DFT results

crystal & system & theory & remark & Si–Ge separation at the saddle point for the bond that forms [Å] & H–Si separation at the saddle point for the bond that forms [Å] & d$_{TS}$(Si–H) of the bond cleaved in the reaction [Å] & d$_{TS}$(Ge–Si) of the bond cleaved in the reaction [Å] & lower bound for the imaginary normal-mode frequency of the first-order saddle point [cm-1] \\
\hline
H-terminated Si$_{0.5}$Ge$_{0.5}$(100)-(2×1) (one H per dimer atom) & reaction Si3H8 → SiH(SiH3)2* + H* (opening one of the surface's Si-Ge bonds), lateral cell area: 1.22 nm² & r²SCAN+rVV10 & one random arrangement of the alloy & 3.58 & 1.70 & 1.56 & 3.36 & 108 \\